First-principles data

[DFT (r2SCAN)] Mo2Ir3Zn in P4/mmm: n(Mo 4d) per atom summed over filled states = 5.1, occupied Mo 4d band centre relative to EF = -3.05 eV, n(Ir 5d) per atom summed over filled states = 8.0, occupied Ir 5d band centre relative to EF = -3.24 eV, n(Zn 3d) per atom summed over filled states = 9.9, occupied Zn 3d band centre relative to EF = -7.21 eV